First-principles data

At the N12 level, Cu$_{2}$Ga$_{2}$SeTe$_{3}$ [Cm, No. 8] (remark: doubtful: it includes the strain energy of another functional's geometry) shows a ΔH$_{f}$ of -0.27 eV/atom.
According to BEEF-vdW, InSc$_{2}$Se [P6$_{3}$/mmc, No. 194] (remark: doubtful: it includes the strain energy of another functional's geometry) has a ΔH$_{f}$ of -0.94 eV/atom.
At the PBEsol level, HgMg$_{2}$Te$_{4}$Zn [Pm, No. 6] shows a ΔH$_{f}$ of -0.53 eV/atom.
According to PBEsol, Cd$_{2}$STe$_{3}$Zn$_{2}$ [Cm, No. 8] has a ΔH$_{f}$ of -0.41 eV/atom.
At the PET-OMAD-S (machine-learned potential) level, Cu$_{3}$KP$_{2}$Rb$_{2}$ [R$\bar{3}$m, No. 166] shows a ΔH$_{f}$ of -0.26 eV/atom.
According to r2SCAN, TiTa4Nb5 [P4/mmm] has a ΔH$_{f}$ of 0.03 eV/atom.
At the r2SCAN level, EuInZn [Imm2, No. 44] shows a ΔH$_{f}$ of -0.50 eV/atom.
At the LDA level, CdS$_{2}$Se$_{3}$Zn$_{4}$ [R3m, No. 160] (remark: doubtful: it includes the strain energy of another functional's geometry) shows a ΔH$_{f}$ of -0.71 eV/atom.
At the r2SCAN level, PbSe$_{4}$Zn$_{3}$ [Pm$\bar{3}$m, No. 221] shows a ΔH$_{f}$ of -0.42 eV/atom.
At the r2SCAN+rVV10 level, Y5Ag [P4/mmm] (remark: doubtful: it includes the strain energy of another functional's geometry) shows a ΔH$_{f}$ of -0.06 eV/atom.
According to PBEsol, FrNa2AsS4 [I-42m] has a ΔH$_{f}$ of -0.79 eV/atom.
At the PET-OMat-S+D3(BJ) (machine-learned potential) level, BeCd$_{5}$S$_{3}$Te$_{3}$ [Cm, No. 8] shows a ΔH$_{f}$ of -0.51 eV/atom.
According to HSE06+D3(BJ), BSe$_{2}$Ta$_{2}$ [R$\bar{3}$m, No. 166] (remark: doubtful: it includes the strain energy of another functional's geometry) has a ΔH$_{f}$ of -0.92 eV/atom.
According to PET-MAD-S 1.6 (machine-learned potential), Ag$_{4}$Al$_{4}$CdIn$_{3}$Sc$_{4}$ [Immm, No. 71] has a ΔH$_{f}$ of -0.31 eV/atom.
At the PET-MAD-S 1.6 (machine-learned potential) level, ScZrZn2 [Fm-3m] shows a ΔH$_{f}$ of -0.34 eV/atom.
According to PBEsol, Co$_{2}$Ni$_{7}$ [P$\bar{3}$1m, No. 162] has a ΔH$_{f}$ of 0.00 eV/atom.